polar orthorhombic (Pca21) ZrO2 with Y on 6.25% of the cation sites and compensating vacancies on 1.56% of the O sites, (111) film at -1% biaxial strain, one quasi-random Zr30Y2O63 cell, uniform polarization reversal with the polar and spacer layers swapping roles by r2SCAN+rVV10 (remark: not checked against measurements) → ferroelectric switching barrier 34.2 meV per formula unit, energy offset of the reversed-polarization state from the starting state, without dopant migration 17.9 meV per formula unit, c-axis spontaneous polarization, half the polarization change on switching 49.8 μC/cm2, OOP spontaneous polarization 29.3 μC/cm2
Co-substituted polar orthorhombic Hf$_{0.5}$Zr$_{0.5}$O$_{2}$ with Co on 6.25% of cation sites and 3.12% of the O sites vacant to compensate it, zero external stress, single Hf$_{15}$Zr$_{15}$Co$_{2}$O$_{62}$ SQS cell, lowest-lying free (unconstrained) switching path found, 32-f.u. cell by DFT (LDA) (remark: not checked against measurements) → ferroelectric switching barrier 22.3 meV per formula unit
polar orthorhombic Hf$_{0.5}$Zr$_{0.5}$O$_{2}$ with Ce substituting for 6.25% of the cations, (001) thin film, in-plane biaxial strain -3%, one Hf$_{15}$Zr$_{15}$Ce$_{2}$O$_{64}$ quasirandom supercell, homogeneous ferroelectric switching along the polar/spacer layer-exchange path by DFT-r2SCAN (remark: not checked against measurements) → ferroelectric switching barrier 53.3 meV per formula unit, energy offset of the reversed-polarization state from the starting state, without dopant migration -0.7 meV per formula unit, c-axis spontaneous polarization, half the polarization change on switching 59.1 μC/cm2
wurtzite AlN alloyed with Zn and Hf at 4.17% and 4.17% of the cation sites, respectively, zero stress, single Al$_{44}$Zn$_{2}$Hf$_{2}$N$_{48}$ SQS, homogeneous polarization switching via the nonpolar h-BN-like phase by HSE06 on r2SCAN+rVV10 geometries (remark: not checked against measurements) → ferroelectric switching barrier 205.1 meV per formula unit